DFT results

amorphous InGaZnO4 of low density (5.53 g/cm³), In atom (bonded to 6 O at 2.12 to 2.47 Å), defect-free, quenched sample 6
functional: HSE06 on r²SCAN geometries
remark: such values missed their lab check, which had only other elements; a learned potential made the glass
¹¹⁵In C_Q: 133 MHz